formula & space group & system & method & remark & result \\
\hline
amorphous Zn2SiO4 & - & reaction Si-O + NH3 → Si-NH2 + H-O of one molecule with one Si-O bond, at one 1.63 Å bond picked as typical, with the attacked Si bonded to 4 O, and the leaving O to 1 Si and 2 Zn at angles of 124° and 129° to the bond & PBE0-D3(BJ) on r2SCAN+rVV10 geometries & barely checked against measurements; a learned potential made the glass; other bonds change too; probably about 0.2 eV too low, to judge by coupled cluster on molecules; the search is unsure in glasses with a metal; includes the molecule's move from another atom, where it may react more easily; the attacked bond doesn't fully break & barrier to reaction from the molecule's energetically most favourable state beside the bond 1.66 eV \\
cubic Mo$_3$Si & Pm$\bar{3}$n, #223 & substitutional Be on the Si site (BeSi) & r2SCAN & - & partial charge on beryllium from Bader analysis 0.83 e; μ(Be) 0 Bohr magnetons; Ω$_{rel}$ -2.4 Å^3; shortest Be-Mo interatomic distance 2.71 Å \\
As in place of one Ru atom 2.3 Å below the Ru(10-11) surface & - & - & BEEF-vdW on rescaled rev-vdW-DF2 geometries & the same calculation in rev-vdW-DF2 missed its lab check on pure metals & energy change on replacing one ruthenium atom with arsenic drawn from gaseous AsH$_3$ less 3/2 H$_2$, the removed atom going to solid ruthenium 0.24 eV; energy change on moving the impurity to this site from an equivalent site 4.4 Å below the surface 0.22 eV \\
polar o-phase (Pca21) HfO$_2$ (001) film with 6 layers of metal ions and vacuum on both sides & - & 1×2 slab, polar c axis, 3 added F⁻ at the positive face and as many F on O sites at the negative face per 52 Å² cell & HSE06 on r2SCAN+rVV10 geometries & not checked against measurements; it may have no barrier to the lower form; only metastable; the k-mesh can miss a band edge & χ (P⁻ surface) 2.78 eV \\
[Fe(C$_8$H$_4$O$_4$)(H$_2$O)$_4$]⁺ in aqueous solution & - & octahedral, sextet, ligand bound by 2 carboxyl O; ligand, in any protonation state: phthalate & B3LYP-D4/C-PCM with 12 explicit outer waters & - & average Fe–O(carboxyl) bond length 1.965 Å; mean Fe–O(H2O) bond length 2.067 Å; H-bond count with outer waters (solute as donor) 8; number of H-bonds accepted by the solute from the outer waters 3 \\
amorphous In-Ga oxide (In:Ga = 1:2) & - & O atom (bonded to 4 In; 3.46 Å from the defect) at an O vacancy holding one H (charge -1; as H on metal; the missing O was bonded to 2 In and 2 Ga; nearest metals In at 1.8 Å, Ga at 2.0 Å, In at 2.1 Å, Ga at 2.5 Å and Ga at 3.7 Å) & LAK on r2SCAN geometries & such values missed their lab check; a learned potential made the glass; metals trap two of the electrons, and in HSE06 such forms are almost never as stable as charge +1 & C_Q (e²qQ/h) of ¹⁷O -3.17 MHz \\
hexagonal GaN & - & Fe–B defect pair (FeGa–BGa), charge -1, spin 2, about C1 symmetry, nucleus: Ga with 4 N at 1.92 to 1.96 Å, 3.18 Å from the atom with the most spin & PBEsol on HSE06 geometries & the isotropic part lacks core polarization & ⁶⁹Ga isotropic hyperfine coupling 12.5 MHz; axial hyperfine coupling constant b of ⁶⁹Ga (with A∥ = a + 2b) 0.83 MHz \\
the aqueous equilibrium [TiO(C4H6O6)(H2O)4]²⁺ ⇌ [Ti(C4H5O6)(OH)2(H2O)2]⁺ + H2O + H⁺ & - & ligand, in any protonation state: L-tartrate & r2SCAN-D4/SMD//B3LYP-D4 with 12 explicit outer waters & the same calculation in ωB97M-V/SMD missed its lab check; the method's mean absolute error on like measurements is 2.6 log units & pK_a at 25 °C -4.6 \\
interstitial O in amorphous InGaZnO4 of low density (4.75 g/cm³) & - & Fermi level at the conduction band minimum, against ½O2 & r2SCAN & a learned potential made the glass; not checked against measurements, and a related check on crystals missed & std. dev. of formation energy over sites, q = -2 0.32 eV \\
gaseous MoSCl4 & - & name: tetrachlorosulfidomolybdenum & binary-encounter-Bethe (BEB) theory on G0W0 levels//ωB97X-D3(BJ) & not checked against measurements & total electron-impact ionization cross section at 100 eV 21.2 Å²; total electron-impact ionization cross section at 200 eV 16.3 Å²; total electron-impact ionization cross section at 500 eV 9.34 Å²; total electron-impact ionization cross section at 1000 eV 5.60 Å² \\
reaction TiCpCl3* + H* → TiCl3* + CpH* on Si-terminated C54-TiSi2(111) precovered with 13.9 H per nm² & - & simulation cell of 1.36 nm² in the surface plane & harmonic transition-state theory on r2SCAN+rVV10//rev-vdW-DF2 & the same calculation in rev-vdW-DF2 missed its lab check on clean surfaces' barriers; the surface itself rearranges; the barrier may be too high, as the path starts above the reactants' lowest state; the layer rearranges into a higher form than its reference, and a lower one may exist; may include a further rebuilding of the surface; only an estimate, as no saddle converged; may be too fast, as any rise to the separated fragments isn't counted; further bonds break past the saddle & 200 °C forward rate constant per site at unit coverages, log10(k/s⁻¹) -30.7; 300 °C forward rate constant per site at unit coverages, log10(k/s⁻¹) -23.1; 400 °C forward rate constant per site at unit coverages, log10(k/s⁻¹) -17.8 \\
wurtzite Zn0.67Mg0.33O with Sc on 8.33% of the cation sites and compensating vacancies on 4.17% of the cation sites & - & stress-free, one quasi-random Zn26Mg16Sc4O48 cell, single domain & LDA & not checked against measurements; functionals disagree widely & piezoelectric coefficient e$_{33}$ 2.33 C/m2 \\
amorphous oxide of In and Ga in the atomic ratio 1:5 & - & O atom (bonded to 1 In and 2 Ga; 3.24 Å from the defect) at an O vacancy holding two H (charge 0; as two H on metals; the missing O was bonded to 3 Ga; nearest metals Ga at 1.9 Å, Ga at 1.9 Å, Ga at 2.1 Å, Ga at 3.1 Å and Ga at 3.6 Å) & r2SCAN & such values missed their lab check; a learned potential made the glass & C_Q (e²qQ/h) of ¹⁷O 5.46 MHz; asymmetry parameter of the nuclear quadrupole interaction 0.35 \\
tetragonal perovskite BaTiO$_3$ & - & substitutional Bi on the Ti site (BiTi) & HSE06 & the perfect host is probably unstable at 0 K; spin-orbit coupling matters here, and is left out; the host's gap is unsure; this method missed its lab check & (+/-) CTL above the VBM 1.83 eV; (+/-) CTL below the CBM 1.52 eV \\
Ruddlesden-Popper phase Sr$_3$Ti$_2$O$_7$ with 2 Ba substituted for Sr in a cell of 2 formula units & - & most stable configuration found, zero-stress relaxation, SG I4/mmm, axes a ≤ b as in the ideal Ruddlesden-Popper cell & LDA & the same calculation in r2SCAN+rVV10 missed its lab check & fractional soft-mode contribution to ε$_{ion}$ along a 0.23; b-axis soft-mode contribution normalized to the b-axis ionic dielectric constant 0.23 \\
tetragonal MgZnSe$_2$ & P$\bar{4}$m2, #115 & Cu at an interstitial site (Cu$_{i}$), alloy with ordered site occupancies & r2SCAN+rVV10 & - & Bader charge of the Cu atom in charge state +1 0.37 e \\
Ni_Al at the Al$_3$Sc(111)/α-quartz SiO$_2$(0001) coincidence interface with O-terminated SiO$_2$ & - & solute substitution for Al at a distance of 1.4 Å from the interface plane, one solute per 0.87 nm², 3:4 surface-cell coincidence, 30° rotation, strain on SiO$_2$ 1.7% and 1.7% & r2SCAN & not checked against measurements; an idealized interface, with no sites tried inside the SiO2; the partner has distorted; a lower structure may exist & energy of the segregated solute minus that of the solute on a substitutional site in bulk Al$_3$Sc -0.21 eV \\
SiH$_2$I$_2$* → SiH$_2$I* + I* step on Si-terminated TaSi$_2$(10$\bar{1}$2) at a N(CH$_3$)$_2$ precoverage of 3.9 nm⁻² & - & simulation cell of 1.53 nm² in the surface plane & rev-vdW-DF2 & this method missed its lab check on clean surfaces' barriers; the surface itself rearranges; the layer rearranges into a higher form than its reference, and a lower one may exist; an adsorbed state may be short-lived; only an estimate, as no saddle converged & reverse activation energy relative to the separately adsorbed products 1.55 eV \\
(111)-oriented CaF$_2$ surface & - & ligand transfer F* + Hhfac → hfac* + HF, which hands hfac to a top Ca atom (originally bonded to 7 F), lateral cell area of 1.52 nm² & HSE06-D3(BJ)//r2SCAN+rVV10 & r2SCAN+rVV10 missed its lab check on barriers; a lower path may exist; no saddle was found & activation barrier relative to the adsorbed state 0.91 eV \\
gaseous Pd(NH2)(acac) & - & name: (acetylacetonato)(amido)palladium & ωB97X-D3(BJ) & - & Hirshfeld charge on Pd 0.62 e; sum of Hirshfeld atomic charges in the amido ligand -0.26 e; Hirshfeld partial charge on the acetylacetonate (acac) group -0.37 e \\
pristine Al(111) & - & ordered monolayer of the alkyne C20H38 (R-C≡CH → RCC* + ½ H2, R = octadecyl), 3.63 molecules/nm², 1 per cell & BEEF-vdW on rev-vdW-DF2 geometries & not checked against measurements & substrate workfunction (WF) before SAM deposition 4.29 eV \\
porous organosilicate glass (SiCOH) with two methyl groups to three Si (modelled as Si27C18O45H54) & - & reaction Si-O + CH3OH → Si-OCH3 + H-O of one molecule with one Si-O bond, at one 1.61 Å bond picked for a low transition state, with the attacked Si bonded to 4 O, and the leaving O to 2 Si at an angle of 148° to the bond & transition-state theory on r2SCAN+rVV10 & not checked against measurements; the glass is a bond-switching model; no tunnelling or back reaction & log₁₀ A (pre-exponential factor A in s⁻¹, with zero-point correction, 25 °C) 13.2; base-10 logarithm of the unimolecular rate constant in s⁻¹ for reaction of the pre-reactive complex at 400 °C 4.0; log10 of the rate in s⁻¹, normalized per bond, at the equilibrium gas loading for 1 bar and 400 °C -1.3; log₁₀ A (pre-exponential factor A in s⁻¹, with zero-point correction, 400 °C) 12.2; base-10 logarithm of the unimolecular rate constant in s⁻¹ for reaction of the pre-reactive complex at 900 °C 7.2; log10 of the rate in s⁻¹, normalized per bond, at the equilibrium gas loading for 1 bar and 900 °C 1.2 \\
Mg and W co-doped wurtzite GaN (12.5% and 4.17% of cation sites, respectively) & - & zero pressure, one Ga$_{40}$Mg$_6$W$_2$N$_{48}$ SQS & HSE06 & not checked against measurements & open-circuit LA velocity along c, v$_L$^D 7.50 km/s \\
α-quartz SiO$_2$ & P3$_2$21, #154 & H–Ge defect pair (H$_{i}$–Ge$_{Si}$), net magnetization 1 μB (q = 0), 0 μB (q = -1) & HISS + one-dimensional multiphonon theory with HSE06 coupling & it has rearranged away from the named sites; one charge is never the lowest (negative U); such values missed their lab check badly, and real capture can be far faster & electron capture cross section by direct multiphonon emission at 300 K for the defect in charge state 0 9.9e-20 cm² \\
abstraction reaction Si(OCH$_3$)$_4$ + NH$_2$ → Si(OCH$_2$)(OCH$_3$)$_3$ + NH$_3$ in the gas phase & - & - & transition-state theory with Eckart tunneling on r2SCAN-D4//ωB97X-D3(BJ) & - & decadic logarithm of the reaction rate constant in cm³ per molecule per second at 100 °C in the high-pressure limit -13.5; decadic logarithm of the reaction rate constant in cm³ per molecule per second at 200 °C in the high-pressure limit -13.4; decadic logarithm of the reaction rate constant in cm³ per molecule per second at 300 °C in the high-pressure limit -13.3; decadic logarithm of the reaction rate constant in cm³ per molecule per second at 400 °C in the high-pressure limit -13.2 \\
a-In–Ga–Zn–O with cation ratio In:Ga:Zn = 4:1:1 & - & O atom (neighbours In at 2.06 Å (which has 6 O), In at 2.06 Å (5 O), In at 2.20 Å (6 O)), sample 5, generated by quenching, no defect introduced, smeared by 1 eV, energy axis anchored to the peak position measured for ZnO & r2SCAN with a full core hole & such values missed their lab check; a learned potential made the glass & O K-edge XANES onset energy at σ = 0.25 Mb 531.38 eV; E$_{centroid}$ (O K-edge XAS, 528–548 eV) 538.11 eV; E$_{peak}$ (O K-edge XAS, peak 1 of 2) 533.0 eV; O K-edge NEXAFS peak energy (2nd peak out of 2) 537.5 eV \\
amorphous Ga-Zn oxide (Ga:Zn = 1:5) & - & Zn atom (bonded to 4 O; 3.85 Å from the defect) at an O vacancy holding one H (charge +1; as H on metal; the missing O was bonded to 1 Ga and 2 Zn; nearest metals Ga at 1.7 Å, Zn at 1.9 Å, Zn at 2.1 Å, Ga at 3.2 Å and Zn at 3.2 Å) & r2SCAN & such values missed their lab check; a learned potential made the glass & electric quadrupole interaction constant C_Q(⁶⁷Zn) 25.5 MHz; asymmetry parameter of the nuclear quadrupole interaction 0.55 \\
amorphous oxide of Ga and Zn in the atomic ratio 1:2 & - & O atom (bonded to 1 Ga and 3 Zn; 1.97 Å from the defect) at an O vacancy (charge +2; the missing O was bonded to 1 Ga and 3 Zn; nearest metals Ga at 2.1 Å, Zn at 2.3 Å, Zn at 2.4 Å, Zn at 2.5 Å and Zn at 3.2 Å) & r2SCAN & such values missed their lab check; a learned potential made the glass & C_Q (e²qQ/h) of ¹⁷O -4.05 MHz; asymmetry parameter of the nuclear quadrupole interaction 0.63 \\
SiO$_2$/Si(001) (model 3) & - & Si dangling bond (backed by three Si, a centre of the Pb family) near the interface, 0.9 Å into the Si from interface 1, total charge 0, reaction: Si-H + HF → Si-F + H2 & HISS & one path at one site in one model; the products have a lower arrangement; not checked against measurements & ΔE of the final state (reference: passivated site alone at q = 0 and free HF) -0.53 eV \\
tetragonal NbAl$_3$ & I4/mmm, #139 & D022 lattice held at a constant hydrostatic pressure of 4 GPa and strained in tension along [100], other stresses relaxed, stress and strain counted from the state at pressure & r2SCAN & not checked against measurements; approximate; only a few wavevectors were tested & critical true stress σ$_c$ (phonon instability occurs first) 26.1 GPa; tensile ε$_{eng}$ at instability onset 14.4 % \\
tetragonal Hf$_{0.5}$Zr$_{0.5}$O$_2$:Ba,Nb (P42/nmc, 6.25% Ba and 12.5% Nb relative to all cations) & - & zero pressure, one Hf$_{13}$Zr$_{13}$Nb$_4$Ba$_2$O$_{64}$ SQS & r2SCAN+rVV10 & the tetragonal cell is distorted, and is tetragonal only on average & cell volume per cation 34.85 Å^3 \\
hydroxylated h-La$_2$O$_3$(0001) slab carrying 10.0 OH groups per nm² & - & band of the O-H stretch of OH bonded to two La (one mode per cell) at the reacting site after the step O-H* + HfCl4 → O-HfCl3* + HCl, lateral cell size 1.2 nm² & rev-vdW-DF2 & such values missed their lab check in r2SCAN+rVV10; one of several forms of this termination; the product may have lower forms & harmonic vibrational frequency 3690 1/cm \\